Calculated properties

La<sub>2</sub>Pt<sub>2</sub>SbAs (C2/m) by MACE-MPA-0 (machine-learned potential) -> volume 25 Å³ per atom